DFT results

gaseous WCl5(NHtBu), name: (tert-butylamido)pentachlorotungsten | B2GP-PLYP-D3(BJ)//ωB97X-D3(BJ) (remark: not checked against measurements; the ion is at best metastable) | adiabatic ionisation energy 8.84 eV
In-Zn-O in the amorphous phase (In:Zn at. ratio 1:1), O atom (bonded to 1 In and 3 Zn; 3.45 Å from the defect) at an O vacancy (charge +2; the missing O was bonded to 1 In and 2 Zn; nearest metals Zn at 2.0 Å, Zn at 2.1 Å, In at 2.2 Å, Zn at 3.4 Å and Zn at 3.6 Å) | r2SCAN (remark: such values missed their lab check; a learned potential made the glass) | ¹⁷O NMR quadrupolar coupling parameter C_Q 2.78 MHz | electric field gradient asymmetry parameter 0.49
In-Ga-O in the amorphous phase (In:Ga at. ratio 3:1), In atom (bonded to 5 O; to 4 O without the defect; 3.83 Å from the defect) at an O vacancy holding one H (charge +1; as H on metal; the missing O was bonded to 2 In and 2 Ga; nearest metals Ga at 1.9 Å, In at 2.3 Å, Ga at 2.4 Å, In at 2.5 Å and Ga at 3.4 Å) | r2SCAN (remark: such values missed their lab check, which had only other elements; a learned potential made the glass; the structure isn't a minimum in HSE06; includes a lasting rearrangement of the glass) | ¹¹⁵In nuclear quadrupole coupling constant (C_Q) -163 MHz | electric field gradient asymmetry parameter 0.31
a shorted capacitor of polar (Pca21) ZrO2 (111) between Ru(0001) electrodes, 6 cation planes thick, hcp Ru strained to fit the film, abrupt single-domain model, polarization counted from cubic fluorite, with 1/2 N added for each outermost cation at its top interface, polarized away from the top interface | r2SCAN+rVV10 (remark: not checked against measurements) | out-of-plane E-field in the film (negative if depolarizing) -0.2 MV/cm